Simulation summary

1. CsRb2InBrCl3 in Pm: PBEsol (remark: doubtful: the cell and its end members may not have kept one structure) energy of mixing from CsRb2InBr4 and CsRb2InCl4 in the P2/m structure 5.604 meV/atom
2. CsRb2InBr2Cl2 in P2/m: HSE06 (remark: doubtful: the cell and its end members may not have kept one structure) energy of mixing from CsRb2InBr4 and CsRb2InCl4 in the P2/m structure 12.32 meV/atom